Compound & Symmetry & Functional & Result \\
\hline
monoclinic Pd₆Pt₃AlLi₂ & C2/m & r2SCAN & mean Li–neighbor distance (12 nearest neighbors) 2.733 Å; mean Al–neighbor distance (12 nearest neighbors) 2.721 Å \\
orthorhombic NaLi₂Ba₃SbBi₂ & Amm2 & PBEsol & mean Li–neighbor distance (12 nearest neighbors) 3.561 Å \\